First-principles data

[HSE06] 4H-silicon carbide, Ru dopant on a Si site, on the 2b site with 4 C neighbours at a mean 1.89 Å: PL FWHM (300 K, electron capture, initial charge +1) = 0.37 eV